Ba₄CuZn (P4/mmm, tetragonal) | HSE06 hybrid DFT | elastic stiffness constant C33: 28.63 GPa | elastic stiffness constant C44: 7.53 GPa | νH: 0.222 | longitudinal sound velocity vl (polycrystalline): 2.514 km s⁻¹ | speed of sound (shear waves, polycrystal): 1.502 km s⁻¹ | Debye temperature from elastic wave velocities: 140.9 K
Mo₄ZnInC₂ (P6̄m2, hexagonal) | DFT (PBEsol) | elastic stiffness constant C33: 290.9 GPa | elastic stiffness constant C44: 115.3 GPa | νH: 0.273 | longitudinal sound velocity vl (polycrystalline): 6.076 km s⁻¹ | speed of sound (shear waves, polycrystal): 3.395 km s⁻¹ | Debye temperature from elastic wave velocities: 471.0 K
K₂H₆GeO₆ (R3̄, rhombohedral) | DFT (PBEsol) | elastic stiffness constant C33: 61.34 GPa | elastic stiffness constant C44: 27.99 GPa | νH: 0.331 | longitudinal sound velocity vl (polycrystalline): 4.618 km s⁻¹ | speed of sound (shear waves, polycrystal): 2.322 km s⁻¹ | Debye temperature from elastic wave velocities: 366.6 K
Hf3Ti2SSe9 (P3m1) | rVV10 | elastic stiffness constant C33: 42.25 GPa | elastic stiffness constant C44: 11.64 GPa | νH: 0.239
SrCoSi (P4/nmm, tetragonal) | HSE06 hybrid DFT | elastic stiffness constant C33: 40.11 GPa | elastic stiffness constant C44: 17.86 GPa | νH: 0.191 | longitudinal sound velocity vl (polycrystalline): 4.471 km s⁻¹ | speed of sound (shear waves, polycrystal): 2.764 km s⁻¹ | Debye temperature from elastic wave velocities: 320.6 K
MgLaCu2 (P63/mmc) | DFT (PBEsol) | elastic stiffness constant C33: 69.79 GPa | elastic stiffness constant C44: 31.43 GPa | νH: 0.362 | longitudinal sound velocity vl (polycrystalline): 3.924 km s⁻¹ | speed of sound (shear waves, polycrystal): 1.823 km s⁻¹ | Debye temperature from elastic wave velocities: 225.4 K
Ti₃VAl₂C₂ (P3m1, trigonal) | DFT (PBEsol) | elastic stiffness constant C33: 287.4 GPa | elastic stiffness constant C44: 127.5 GPa | νH: 0.188 | longitudinal sound velocity vl (polycrystalline): 8.496 km s⁻¹ | speed of sound (shear waves, polycrystal): 5.265 km s⁻¹ | Debye temperature from elastic wave velocities: 733.7 K
NbZrS₃Te (P3m1, trigonal) | rVV10 | elastic stiffness constant C33: 48.86 GPa | elastic stiffness constant C44: 11.79 GPa | νH: 0.242